Computed values

crystal & symmetry & system & theory & shortest N-Si interatomic distance [Å] & off-center displacement of N [Å] \\
\hline
NiSi & Pnma & Al-N pair (Al on Si's site and N off-centre on a vacant Ni site), MnP type structure, 96-site supercell, 4.05 Å apart, on lattice sites 3.48 Å apart, sharing 1 host neighbour, N beside 3 Si and 1 Ni & DFT (r2SCAN) & 1.80 & 1.03 \\